Simulation summary

With r²SCAN, we obtain for NaCaCuO₂ (I4mm, No. 107) (gap: HSE06, wavelength: 589, thickness: 500) a theoretical Kane energy EP of the lowest direct interband transition of 0.01 eV. With r²SCAN, we obtain for NaCa₄Ta₃S₁₂ (P2₁/c, No. 14) (gap: HSE06, wavelength: 589, thickness: 500) a theoretical Kane energy EP of the lowest direct interband transition of 0.21 eV. With r2SCAN+rVV10, we obtain for BiInSe₂I (R3m, No. 160) (gap: HSE06, wavelength: 589, thickness: 500) a theoretical Kane energy EP of the lowest direct interband transition of 0.94 eV. With r²SCAN, we obtain for RbKBr6 (P2/m) a theoretical Kane energy EP of the lowest direct interband transition of 0.01 eV. With r2SCAN+rVV10, we obtain for Cs₂Te₃ (Immm, No. 71) a theoretical Kane energy EP of the lowest direct interband transition of 0.00 eV. With r²SCAN, we obtain for CaMg₃SiN₄ (I4₁/a, No. 88) a theoretical Kane energy EP of the lowest direct interband transition of 0.00 eV. With r²SCAN, we obtain for Cs2S2O7 (C2) a theoretical Kane energy EP of the lowest direct interband transition of 0.01 eV. With r²SCAN, we obtain for In2PO2N (Cmc21) a theoretical Kane energy EP of the lowest direct interband transition of 0.00 eV. Calculations on BaGeN₂ (Cmce, No. 64) with r²SCAN yield a theoretical Kane energy EP of the lowest direct interband transition of 0.00 eV. Calculations on Ti2Ir2ZnSn2 (R3m) with r²SCAN yield a theoretical Kane energy EP of the lowest direct interband transition of 0.26 eV. Calculations on gold(III) phosphate (C2/c, No. 15) with r2SCAN+rVV10 yield a theoretical Kane energy EP of the lowest direct interband transition of 0.00 eV. With r²SCAN, we obtain for Ba₂(O₂)F₂ (C2/m, No. 12) (gap: HSE06, wavelength: 589, thickness: 500) a theoretical Kane energy EP of the lowest direct interband transition of 0.00 eV.